Compound	Space group	Case	Theory	r2SCAN-calculated energy of nondissociative adsorption of H₂ [eV]
SrO	R-3m	(01-12) surface	r2SCAN	-0.13
GaHf₆N₃	P2₁/m	(2 0 1̄) facet	r2SCAN	-0.39
Ba₃NiO₄	R3̄c	(0001) facet	r2SCAN	-0.10
La6GeTe5	P-3m1	(01-14) surface	r2SCAN	-0.14
NiHf(BO₃)₂	R3̄	(011̄2) facet	r2SCAN	-0.17
ordered CoSb₁.₅As₀.₅	P1̄	(1 0 0) facet	r2SCAN	-0.44
RbWO3	Pm-3m	(100) surface	r2SCAN	-0.38
La₄Cu₃Ge₂O₆	C2/m	(0 0 1) facet	r2SCAN	-0.09